Computed values

O/Rh(111) (ε = +1.5%) by HSE06 (our DFT code, free layers: 2, k points: 12, layers: 4) => O adatom adsorption energy (1/4 ML) -1.88 eV, work function shift at 1/4 ML coverage 0.81 eV
selenium dopant replacing silicon at site 2 of atomic plane 2 (coordinated by 4 Si) at the interface between silicon and amorphous Ni₀.₅₀Si₀.₅₀, sample 4 by HSE06 + spin-orbit coupling => segregation energy E_seg from the bulk -1.65 eV, change in electron Schottky barrier height -0.651 eV
Σ5(310) boundary of copper with its most spacious atomic site left vacant by LDA (CP2K, on a learned potential's structure, transmission mesh ang: 130) => specific grain boundary resistance 0.344 fΩ m²
a Σ11(113) grain boundary in Cu with S for its roomy atom and its tight atom taken out, in a 2-fold cell by r2SCAN (our DFT code, on a learned potential's structure, transmission mesh ang: 130) => specific grain boundary resistance 0.954 fΩ m²